compound  symmetry  functional  electron DOS effective mass [m0]  300 K effective density of conduction-band states NC [per cm³]  spacing of the two lowest conduction bands in the spin channel of the CBM [eV]  hole effective mass [m0]  valence band DOS mass [m0]  VB effective density of states at 300 K [per cm³]
Mg14FeCrO16  Pmmm  r2SCAN+U  15  1.4e+21  0.01  13  11  9.2e+20